r²SCAN run on trigonal AuSrSi (P-3m1), Sr-site Ba (Ba(Sr)), 1/18 substitution finished: density of states within about 0.4 eV of the Fermi level = 0.599 states/eV per atom
GGA-PBEsol run on rhombohedral Co3ZrB2 (R-3m), Zr-site Hf (Hf(Zr)) (site 1 of 2), 1/6 substitution finished: density of states within about 0.4 eV of the Fermi level = 0.553 states/eV per atom